First-principles data

| formula | space group | theory | remark | E_mix (ref. LaTaO4 and ScTaO4, both Cmc21) [meV atom⁻¹] |
|---|---|---|---|---|
| monoclinic LaScTa2O8 | Cm | PBEsol | doubtful: the cell and its end members may not have kept one structure | 14.29 |